First-principles data

compound	functional	remark	highest occupied state energy referenced to the bulk valence-band maximum [eV]	E_LUL − E_CBM,bulk [eV]
Σ65 (740)[001] symmetric tilt grain boundary in diamond-cubic Si	DFT-PBEsol	from thin grains and few k-points, so it can be tenths of an eV off	-0.01	0.10
Σ5 (430)/(100)[001] asymmetric tilt grain boundary in diamond-cubic C	DFT-PBEsol	from thin grains and few k-points, so it can be tenths of an eV off	-0.24	-0.44
Σ51 (117)[1-10] symmetric tilt grain boundary in rock-salt MgO	DFT-PBEsol	from thin grains and few k-points, so it can be tenths of an eV off; the two grains' band edges are offset, which narrows the gap	0.08	-1.19